- a shorted capacitor of tetragonal (P4mm) BaTiO3 (001) on SrO-ended SrRuO3(001) and under SrO-ended SrMoO3(001), 17 cation planes thick, ending in TiO2, cubic perovskite SrRuO3 and cubic perovskite SrMoO3 strained to fit the film, abrupt single-domain model, polarized away from the top interface, reached by spontaneous reversal from the opposite polarity, at the interface that the polarization points toward: r²SCAN+rVV10 (remark: not checked against measurements) number of contacts per unit area between film Ti and electrode Sr atoms 25.4 per nm², d_min(Ti_film–Sr_electrode) 3.41 Å, mean contact distance d(Ti_film–Sr_electrode) 3.41 Å, number of contacts per unit area between film Ba and electrode Sr atoms 6.4 per nm², d_min(Ba_film–Sr_electrode) 3.99 Å, mean contact distance d(Ba_film–Sr_electrode) 3.99 Å